* L12 FePt3, +1.6% (001) biaxial strain: MVS (remark: not the ground state) average DOS within approximately ±0.2 eV of the Fermi level 0.611 states/eV per atom, avg. Fermi velocity v_F 4.402 10⁵ m/s, degree of spin polarisation around E_F -53.86 %, largest single-site spin moment (m_max) 3.527 Bohr magnetons [measured: unstrained FePt3 (Cu3Au type, Pm-3m): ordered moment = 3.3 μB (for Fe, atomically ordered, neutron diffraction)]
* Sb3Se2 [R-3m], -1.2% (0001) biaxial strain: LDA average DOS within approximately ±0.2 eV of the Fermi level 0.585 states/eV per atom, strain energy E_s 1.059 meV/atom, mean in-plane stress σ_∥ (positive = tensile) -0.732 GPa
* MgYPdAu [F-43m]: r²SCAN average DOS within approximately ±0.2 eV of the Fermi level 0.555 states/eV per atom, avg. Fermi velocity v_F 7.037 10⁵ m/s, ħω_p (directional average) 6.532 eV, orientation-averaged ρλ product 9.058 10⁻¹⁶ Ω m²
* In4NAs3 [P3m1], at 1.5 GPa: HISS average DOS within approximately ±0.2 eV of the Fermi level 0.031 states/eV per atom
* NbRu7 [Cmm2]: r²SCAN average DOS within approximately ±0.2 eV of the Fermi level 0.849 states/eV per atom
* Sn2Pb2CGe3 [Pmm2]: AM05 average DOS within approximately ±0.2 eV of the Fermi level 0.202 states/eV per atom
* Ta3Ti2CN4 [P-6m2], fixed Ta3V2CN4 cell: SCAN average DOS within approximately ±0.2 eV of the Fermi level 0.307 states/eV per atom, degree of spin polarisation around E_F 45.53 %, largest single-site spin moment (m_max) 0.496 Bohr magnetons
* AuAg2Zn [P4/mmm], on the lattice of AuCu2Zn: WC average DOS within approximately ±0.2 eV of the Fermi level 0.271 states/eV per atom, avg. Fermi velocity v_F 10.86 10⁵ m/s
* Cu2CrBr6 [R-3]: rVV10+SOC average DOS within approximately ±0.2 eV of the Fermi level 0.928 states/eV per atom, largest single-site spin moment (m_max) 2.880 Bohr magnetons, largest absolute orbital contribution to an atom's magnetic moment 0.025 Bohr magnetons
* CoPtNiSi3 [R3m]: LDA average DOS within approximately ±0.2 eV of the Fermi level 0.514 states/eV per atom
* VFeCoGa [F-43m]: PBEsol+SOC average DOS within approximately ±0.2 eV of the Fermi level 0.819 states/eV per atom, largest single-site spin moment (m_max) 0.559 Bohr magnetons, largest absolute orbital contribution to an atom's magnetic moment 0.007 Bohr magnetons
* BaNa2Mg [Fm-3m]: r²SCAN average DOS within approximately ±0.2 eV of the Fermi level 1.008 states/eV per atom, avg. Fermi velocity v_F 3.608 10⁵ m/s, ħω_p (directional average) 3.503 eV, orientation-averaged ρλ product 20.28 10⁻¹⁶ Ω m²
* Ni3Ge [I4/mmm]: SG4 average DOS within approximately ±0.2 eV of the Fermi level 0.670 states/eV per atom, avg. Fermi velocity v_F 3.616 10⁵ m/s, ħω_p (directional average) 5.200 eV, in-plane Drude plasma frequency 4.438 eV, Drude ħω_p (c-axis component) 6.460 eV, orientation-averaged ρλ product 8.552 10⁻¹⁶ Ω m²
* LaAuZn2Ga [I-4m2]: PBEsol average DOS within approximately ±0.2 eV of the Fermi level 0.716 states/eV per atom
* V2MoRh [Fm-3m]: r2SCAN+SOC average DOS within approximately ±0.2 eV of the Fermi level 1.232 states/eV per atom
* Hf3MoN [Pm-3m]: MVS average DOS within approximately ±0.2 eV of the Fermi level 0.445 states/eV per atom
* CaPt2SiGe [I4mm]: PBEsol average DOS within approximately ±0.2 eV of the Fermi level 0.512 states/eV per atom, C11 175.9 GPa, C12 56.86 GPa, C13 101.1 GPa, C33 190.9 GPa, C44 44.77 GPa
* In3Te4 [R-3m], -1.5% uniaxial strain along [1-100]: HSE06+D3(BJ) average DOS within approximately ±0.2 eV of the Fermi level 0.176 states/eV per atom, strain energy E_s 1.353 meV/atom, stress along the uniaxial loading direction (positive for tension) -0.995 GPa
* full-Heusler MnFe2Si, +1.5% [001] uniaxial strain: r2SCAN+SOC average DOS within approximately ±0.2 eV of the Fermi level 0.799 states/eV per atom, largest single-site spin moment (m_max) 2.810 Bohr magnetons, largest absolute orbital contribution to an atom's magnetic moment 0.017 Bohr magnetons
* HfRuCoZn [F-43m]: LDA average DOS within approximately ±0.2 eV of the Fermi level 0.940 states/eV per atom, avg. Fermi velocity v_F 2.902 10⁵ m/s
* BaCaAlAu2 [I-4m2], fixed BaCaMgAu2 cell: MS2 average DOS within approximately ±0.2 eV of the Fermi level 0.605 states/eV per atom
* AuAs [P4/nmm]: MS-PBEl (remark: doubtful) average DOS within approximately ±0.2 eV of the Fermi level 0.283 states/eV per atom, avg. Fermi velocity v_F 6.913 10⁵ m/s
* TaAlSi [Fdd2]: SOGGA average DOS within approximately ±0.2 eV of the Fermi level 0.309 states/eV per atom
* Sc2Rh4Cu2B [I4/mmm]: HSE06 average DOS within approximately ±0.2 eV of the Fermi level 0.181 states/eV per atom
* ordered Ba0.5Ca0.5SbN [P-4m2]: HISS (remark: doubtful) average DOS within approximately ±0.2 eV of the Fermi level 0.304 states/eV per atom
* Au3AgZn4 [R-3m]: HSE03 average DOS within approximately ±0.2 eV of the Fermi level 0.222 states/eV per atom
* TiTa4 [R-3m], -3.6% biaxial strain in the (0001) plane, other dimensions held: PBEsol+SOC average DOS within approximately ±0.2 eV of the Fermi level 1.504 states/eV per atom
* Mn2FeNi [Pmm2], at 6 GPa: SG4 average DOS within approximately ±0.2 eV of the Fermi level 1.143 states/eV per atom, avg. Fermi velocity v_F 2.217 10⁵ m/s
* YHfB4 [P6/mmm]: PBEsol average DOS within approximately ±0.2 eV of the Fermi level 0.222 states/eV per atom, G_VRH 207.9 GPa, Young's modulus E in the Hill approximation 470.4 GPa, C11 505.8 GPa, C12 47.89 GPa, C13 101.3 GPa
* Ag2Zn4AlSi [P-6m2]: LDA average DOS within approximately ±0.2 eV of the Fermi level 0.293 states/eV per atom
* ZrVMo [Imma]: optB88-vdW average DOS within approximately ±0.2 eV of the Fermi level 1.129 states/eV per atom
* Ti2Co2Ag [Immm]: r2SCAN+rVV10 average DOS within approximately ±0.2 eV of the Fermi level 0.602 states/eV per atom, degree of spin polarisation around E_F 5.02 %, largest single-site spin moment (m_max) 1.025 Bohr magnetons